Simulation summary

BaCaMg$_{6}$La$_{4}$ in I4/mmm, No. 139 | revTPSS (remark: doubtful: it includes the strain energy of another functional's geometry) | heat of formation: -0.08 eV/atom
NbPd in Pmma, No. 51 | DFT-r2SCAN | heat of formation: -0.27 eV/atom
Ba$_{5}$SrS$_{2}$Se$_{4}$ in C2/m, No. 12 | r²SCAN+D3(BJ)+SOC | heat of formation: -2.43 eV/atom
VRh in P2/m, No. 10 | r²SCAN+rVV10 | heat of formation: -0.43 eV/atom
Li3VO4 in I-42m | DFT-PBEsol | heat of formation: -2.39 eV/atom
MgHgSi$_{2}$As$_{3}$P in P1, No. 1 | DFT-PBEsol | heat of formation: -0.18 eV/atom
Mo$_{2}$Si$_{2}$C in P6$_{3}$/mmc, No. 194 | DFT-PBEsol | heat of formation: -0.14 eV/atom
YMn2SnSi in Cmcm | DFT-HSE06 | heat of formation: -0.42 eV/atom
ZrTaSn$_{2}$S$_{8}$ in C2/m, No. 12 | DFT-r2SCAN | heat of formation: -0.96 eV/atom
LaAlIn$_{2}$O$_{6}$ in R$\bar{3}$, No. 148 | SevenNet-l3i5 (machine-learned potential) | heat of formation: -2.31 eV/atom
Ti$_{3}$Cu in Fm$\bar{3}$m, No. 225 | DFT-r2SCAN (remark: doubtful: the cells may be in different spin or electronic states, so their differences needn't come from the stated change) | heat of formation: 0.06 eV/atom
Rb3Sc2AlSb3H3 in R3 | GAM | heat of formation: -0.13 eV/atom
InGa$_{2}$N$_{2}$As in Imm2, No. 44 | DFT-HSE06 | heat of formation: -0.09 eV/atom
Na$_{2}$YBiTe$_{3}$Se in Pm, No. 6 | DFT (LDA) (remark: doubtful: it includes the strain energy of another functional's geometry) | heat of formation: -0.98 eV/atom
Mg$_{2}$V$_{2}$Zr in I4/mmm, No. 139 | DFT-PBEsol (remark: not the ground state; doubtful) | heat of formation: 0.36 eV/atom
PtAl4 in R-3m | SevenNet-l3i5 (machine-learned potential) | heat of formation: -0.31 eV/atom